Calculated properties

According to PBE+D3(BJ), a neutral interstitial hydrogen atom in In2GeSiO7 [Cm, No. 8] (33-atom cell, μi = μi(pure element)) (remark: doubtful: it includes the strain energy of another functional's geometry) has an energy of formation of 0.4 eV.
At the DFT (LDA) level, a 2D slab of PdNb2O3S3 [Cm, No. 8] (1L) shows a DOS near EF (about ±0.2 eV) of 0.131 states/eV per atom.